Computed values

TaHfInC (space group P-6m2), in the TaNbInC lattice by MS0 => density of states within about 0.2 eV of the Fermi level 0.283 states/eV per atom